Relaxed structures from a DFT study of the reaction SiH3Cl* → SiH3* + Cl* on Si-terminated NiSi2(111) precovered with 9.5 Cl per nm²

They can include metastable forms and reference structures, such as a clean host or a free molecule. Learned potentials proposed many of the starting structures, and made any amorphous part.

A slab (Cl11Ni36Si72), relaxed in rev-vdW-DF2 with the first 54 atoms held:
119
Lattice="11.5344 0 0 -5.7672 9.9891 0 0 0 30" pbc="T T F"
Si 0 2.22 6
Si 3.845 2.22 6
Si 7.69 2.22 6
Si -1.922 5.55 6
Si 1.922 5.55 6
Si 5.767 5.55 6
Si -3.845 8.879 6
Si 0 8.879 6
Si 3.845 8.879 6
Ni 1.922 1.11 6.785
Ni 5.767 1.11 6.785
Ni 9.612 1.11 6.785
Ni 0 4.44 6.785
Ni 3.845 4.44 6.785
Ni 7.69 4.44 6.785
Ni -1.922 7.769 6.785
Ni 1.922 7.769 6.785
Ni 5.767 7.769 6.785
Si 0 0 7.57
Si 3.845 0 7.57
Si 7.69 0 7.57
Si -1.922 3.33 7.57
Si 1.922 3.33 7.57
Si 5.767 3.33 7.57
Si -3.845 6.659 7.57
Si 0 6.659 7.57
Si 3.845 6.659 7.57
Si 1.922 1.11 9.139
Si 5.767 1.11 9.139
Si 9.612 1.11 9.139
Si 0 4.44 9.139
Si 3.845 4.44 9.139
Si 7.69 4.44 9.139
Si -1.922 7.769 9.139
Si 1.922 7.769 9.139
Si 5.767 7.769 9.139
Ni 0 0 9.924
Ni 3.845 0 9.924
Ni 7.69 0 9.924
Ni -1.922 3.33 9.924
Ni 1.922 3.33 9.924
Ni 5.767 3.33 9.924
Ni -3.845 6.659 9.924
Ni 0 6.659 9.924
Ni 3.845 6.659 9.924
Si 0 2.22 10.709
Si 3.845 2.22 10.709
Si 7.69 2.22 10.709
Si -1.922 5.55 10.709
Si 1.922 5.55 10.709
Si 5.767 5.55 10.709
Si -3.845 8.879 10.709
Si 0 8.879 10.709
Si 3.845 8.879 10.709
Si 0.029 0.003 12.293
Si 7.729 0.005 12.294
Si -1.908 3.31 12.275
Si 1.95 3.323 12.286
Si 5.791 3.31 12.276
Si 0.02 6.641 12.312
Si 7.698 6.633 12.289
Si 3.878 6.66 12.311
Si -1.892 9.979 12.289
Ni 0.019 2.218 13.033
Ni 3.864 2.2 12.992
Ni -1.932 5.518 13.029
Ni 1.961 5.536 13.05
Ni -3.82 8.868 13.037
Ni 0.04 8.889 13.04
Ni 7.711 2.217 13.053
Ni 5.791 5.508 13.056
Ni 3.889 8.909 13.074
Si 1.935 1.113 13.835
Si 0.029 4.425 13.848
Si 5.8 7.732 13.788
Si -1.887 7.759 13.791
Si 1.96 7.766 13.785
Si 5.802 1.126 13.899
Si 9.627 1.145 13.936
Si 3.879 4.397 13.897
Si 7.711 4.401 13.976
Si 3.864 2.153 15.354
Si -1.841 5.559 15.396
Si 0.043 2.219 15.466
Si 7.74 2.235 15.493
Si 5.849 5.426 15.517
Si 2.019 5.496 15.519
Si -3.755 8.848 15.473
Si 3.944 8.84 15.547
Si 0.078 8.884 15.49
Ni 2.019 7.735 16.015
Ni 5.854 7.679 16.011
Ni -1.814 7.75 16.037
Ni 1.982 1.077 16.089
Ni 0.074 4.452 16.112
Ni 9.678 1.021 16.2
Ni 5.763 1.122 16.176
Ni 3.908 4.304 16.188
Ni 7.913 4.481 16.316
Si 3.933 6.573 16.925
Si -3.727 6.749 16.941
Si 0.109 6.673 16.925
Si -5.624 9.873 16.93
Si 1.901 9.924 16.948
Si 1.928 3.269 17.036
Si -1.88 9.936 17.012
Si 5.168 2.911 17.598
Si -1.605 4.045 17.552
Cl 9.731 2.044 18.255
Cl 6.949 3.913 18.3
Cl 0.53 6.902 18.936
Cl 3.985 6.634 18.994
Cl -3.992 6.974 18.977
Cl -1.903 9.538 19.044
Cl -5.624 9.754 19.002
Cl 1.865 9.868 19.025
Cl 1.491 3.316 19.073
Cl -1.703 4.813 19.479
Cl 4.561 2.605 19.566
